Task: estimate the r²SCAN+SOC result for the (100) orthorhombic VNb2ZrN4 surface (Imm2) (thickness t = 7.4 Å).
Answer: calculated energy band gap 0.00 eV